First-principles data

HSE06 ΔSCF on r2SCAN+rVV10 geometries run on amorphous Si3N4 with 4.3 NH2 and 4.3 NH per nm², surface N atom (bonded to 2 H and Si, and to Si of the adsorbate; 0.8 Å below the adsorbate-free surface's top heavy atom) beside intact adsorbed SiHCl3, coverage 0.86 per nm² (remark: its lab check passed, but had no case like this; one small patch, and a learned potential made the glass; the surface is metastable, as it has a lower form) finished: N 1s core-level binding energy (CLBE, from the surface's pre-adsorption vacuum level, aligned to one measured peak) = 403.54 eV, XPS chemical shift of N 1s from the substrate component = 2.47 eV